Computed values

Q: What does ωB97M-V//ωB97X-D3(BJ) give for gaseous ZrCl2(OH)⁻ (singlet, anion of: dichloro(hydroxo)zirconium)?
A: The electronic energy of the triplet relative to the singlet is 0.28 eV.

Q: What does r2SCAN-D4//ωB97X-D3(BJ) give for gaseous RhCl2Br (name: bromodichlororhodium) (remark: a ground state's spin is unsure)?
A: The electronic energy of the triplet relative to the singlet is -0.27 eV and the electronic energy of the quintet relative to the singlet is -0.03 eV.

Task: estimate the ωB97M-V//ωB97X-D3(BJ) result for gaseous Rh(thd) (name: (2,2,6,6-tetramethyl-3,5-heptanedionato)rhodium) (remark: a ground state's spin is unsure; spin-contaminated).
Answer: electronic energy of the triplet relative to the singlet 0.08 eV

Task: estimate the PBE0-D3(BJ)//ωB97X-D3(BJ) result for gaseous MoCp(OMe)2⁺ (singlet, cation of: (cyclopentadienyl)dimethoxomolybdenum).
Answer: electronic energy of the triplet relative to the singlet 0.15 eV

Task: estimate the ωB97M-V//ωB97X-D3(BJ) result for gaseous Nb(OEt)3 (name: triethoxoniobium).
Answer: electronic energy of the triplet relative to the singlet 0.36 eV

Task: estimate the B2GP-PLYP-D3(BJ)//ωB97X-D3(BJ) result for gaseous MoO(Me-amd)⁺ (singlet, cation of: (N,N'-dimethylacetamidinato)oxomolybdenum).
Answer: electronic energy of the triplet relative to the singlet 0.22 eV

Q: What does B2GP-PLYP-D3(BJ)//ωB97X-D3(BJ) give for gaseous Ta(NtBu)(NEt2) (name: (tert-butylimido)(diethylamido)tantalum)?
A: The electronic energy of the triplet relative to the singlet is 0.57 eV.

Q: What does r2SCAN-D4//ωB97X-D3(BJ) give for gaseous TaCl2(NH2) (name: amidodichlorotantalum) (remark: a ground state's spin is unsure)?
A: The electronic energy of the triplet relative to the singlet is 0.01 eV.

Task: estimate the PBE0-D3(BJ)//ωB97X-D3(BJ) result for gaseous VOBr2⁺ (singlet, cation of: dibromooxovanadium).
Answer: electronic energy of the triplet relative to the singlet 0.59 eV

Task: estimate the ωB97M-V//ωB97X-D3(BJ) result for gaseous Pd(acac)⁺ (singlet, cation of: (acetylacetonato)palladium).
Answer: electronic energy of the triplet relative to the singlet 0.20 eV

Task: estimate the ωB97M-V//ωB97X-D3(BJ) result for gaseous ReO2Me (name: methyldioxorhenium).
Answer: electronic energy of the triplet relative to the singlet 0.17 eV

Task: estimate the ωB97M-V//ωB97X-D3(BJ) result for gaseous ZrCl2(NMe2)⁻ (singlet, anion of: dichloro(dimethylamido)zirconium).
Answer: electronic energy of the triplet relative to the singlet 0.25 eV